Within transition-state theory on HSE06-D3(BJ)//r2SCAN+rVV10 with a ωB97M-V cluster correction, the reaction O-H* + Si3H8 → O-SiH2(SiH3)* + SiH4 (first ligand exchange) on (101)-oriented alpha-cristobalite SiO2 with a silanol number of 4.9 OH/nm2 (all single silanols) (1.63 nm² cell) (remark: r2SCAN+rVV10 missed its lab check on barriers) is found to have a log10 k for the surface reaction of the adsorbed reactant (k in s⁻¹, 300 °C) of -4.2 and a log10 k for the surface reaction of the adsorbed reactant (k in s⁻¹, 400 °C) of -1.9.

Within r2SCAN ΔSCF, a gallium–chlorine defect pair (GaAl–ClO) in sapphire (Al2O3) (charge -1, atom: Ga with 3 O at 2.04 to 2.16 Å and 1 Cl at 2.55 Å, part of the defect) (remark: such values missed their lab check, which had only other elements) is found to have a Ga 2p binding energy minus that of gallium substituting for aluminum in charge state 0 of -2.43 eV, a Ga 2p initial-state CLS vs. Ga_Al (q = 0) of -2.02 eV and a final-state screening term in ΔE_B(Ga 2p) relative to Ga_Al(q = 0) of -0.41 eV.

Within HSEsol, a scandium-for-yttrium substitution (ScY) in bixbyite Y2O3 (in its lowest form at each charge) (remark: the supercell may bias an open shell's anisotropy; not checked against measurements) is found to have a lowest (most negative or least positive) strain derivative of the formation energy among defect orientations, (001) biaxial tension, charge state -1, Fermi level at the valence band maximum of 42 meV/%, an upper bound over defect orientations of the formation energy change per unit tensile biaxial strain in the (001) plane, charge -1, Fermi level at VBM of 45 meV/%, a strain sensitivity of the defect formation energy under [110] uniaxial tensile stress, signed minimum over orientations (q = -1, Fermi level at VBM) of -2 meV/% and a maximum strain derivative of the defect formation energy over orientations, uniaxial tension along [110], charge state -1, Fermi level at the VBM of 35 meV/%.

the gas-phase reaction Pt(CH3)2(COD) + SiH(CH3)3 → PtH(CH3)(COD) + Si(CH3)4 (cod: 1,5-cyclooctadiene) was studied in transition-state theory with Eckart tunneling on ωB97M-V//ωB97X-D3(BJ) (remark: not checked against measurements; part of the path wasn't followed, so the barrier may be higher), where its log10 of the bimolecular rate constant in cm³/(molecule·s) at 100 °C (high-pressure limit) equals -27.0, its log10 of the bimolecular rate constant in cm³/(molecule·s) at 200 °C (high-pressure limit) equals -24.7, its log10 of the bimolecular rate constant in cm³/(molecule·s) at 300 °C (high-pressure limit) equals -23.2 and its log10 of the bimolecular rate constant in cm³/(molecule·s) at 400 °C (high-pressure limit) equals -22.2.

Within RPBE//r2SCAN+rVV10, the reaction HfBr4* → Hf vacancy + HfBr4(g) at a top Hf atom (originally bonded to 6 F) on amorphous HfOF2 (1.39 nm² cell) (remark: not checked against measurements; a state may be metastable; one site of one small amorphous model) is found to have a desorption energy of the etching product of -1.23 eV.

A tellurium–arsenic defect pair (TeAs–AsGa) in zinc-blende GaAs (F-43m, no. 216) (charge 0, spin 1/2, about C3v symmetry, nucleus: Ga with 4 As at 2.45 to 2.46 Å, 3.18 Å from the atom with the most spin, mean of 3 alike) was studied in DD-PBE0 on HSE06 geometries (remark: rough, as it's sensitive to the k-mesh; the isotropic part lacks core polarization), where its gallium-69 contact hyperfine constant equals -7.62 MHz and its ⁶⁹Ga anisotropic hyperfine parameter b (A∥ = a + 2b) equals -1.09 MHz.

Within HSE06, an O vacancy with added OH near the interface of SiO2 on Si(001) (model 2) (0.8 Å into the Si from interface 1) (remark: one site in one model) is found to have a net magnetic moment (spin only) in charge state -1 of 0.00 μB.

An In atom (bonded to 6 O; 2.97 Å from the defect) at interstitial H (charge -1; as a hydroxyl; nearest metals Ga at 2.4 Å, In at 2.6 Å, In at 2.7 Å, In at 2.8 Å and In at 2.9 Å) in amorphous In-Ga oxide (In:Ga = 3:1) was studied in r2SCAN (remark: such values missed their lab check, which had only other elements; a learned potential made the glass; metals trap two of the electrons, and in HSE06 such forms are almost never as stable as charge +1; includes a lasting rearrangement of the glass; the sign means little, as η is near 1), where its nuclear quadrupole interaction constant C_Q(¹¹⁵In) equals 233 MHz and its asymmetry parameter of the nuclear quadrupole interaction equals 0.95.

Within PW6B95-D3(BJ)//ωB97X-D3(BJ), the reactant complex of the gas-phase abstraction Rh(EtCp)(cod) + OH → Rh(cyclo[C(CHCH3)CHCHCHCH])(cod) + H2O (doublet; cod: 1,5-cyclooctadiene) (remark: not checked against measurements) is found to have a relative enthalpy at 298 K (vs. separated reactants) of -69.7 kJ/mol.

Within rev-vdW-DF2, the reaction AlH3(N(CH3)3)* → AlH3* + N(CH3)3* on Al-terminated Al3Ti(110) precovered with 3.6 N(CH3)2 per nm² (1.4 nm² cell) (remark: this method missed its lab check on clean surfaces' barriers; an adsorbed state may be short-lived; it may split as it lands; getting through the layer probably has a higher barrier; no saddle, as the path falls straight to the products; the top lies below the separated reactants or products) is found to have a forward barrier on the proposed reaction coordinate, measured from the adsorbed reactant of -0.08 eV.

Cl on Se's site next to In on Zn's site in zinc-blende ZnSe (F-43m) (in its lowest form at each charge) was studied in HSE06 (remark: the pair may not be bound; not checked against measurements), where its thermodynamic transition level ε(+2/0) relative to the valence band maximum at a hydrostatic volumetric strain of -1.5% equals 1.620 eV, its thermodynamic transition level ε(+2/0) relative to the valence band maximum at a hydrostatic volumetric strain of +1.5% equals 1.684 eV, its charge transition level ε(+2/0) relative to the VBM at -2% biaxial strain in the (001) plane, most favorable defect orientation equals 1.475 eV, its charge transition level ε(+2/0) relative to the VBM at +2% biaxial strain in the (001) plane, most favorable defect orientation equals 1.560 eV, its ε(+2/0) − E_VBM for the lowest-energy orientation under [110] uniaxial stress at -1% strain equals 1.564 eV and its ε(+2/0) − E_VBM for the lowest-energy orientation under [110] uniaxial stress at +1% strain equals 1.626 eV.

The reaction 1/2 F2(g) → F(surface) on initially bare Si0.5Ge0.5(100), with buckled dimers (p(2×2)), after adsorbing 13.1 F per nm² (1.23 nm² cell) was studied in RPBE//r2SCAN+rVV10 (remark: r2SCAN+rVV10 missed its lab check on metals; a rebuilt layer, which a real surface needn't reach; one random arrangement of the alloy), where its coverage-averaged reaction energy, 9.8 nm⁻² → this coverage equals -3.97 eV.